[WC] hexagonal diamond elemental silicon (P6₃/mmc), +1% strain along [0001], no Poisson relaxation: lowest optical phonon frequency at Γ (imaginary shown as negative) = 96.82 cm-1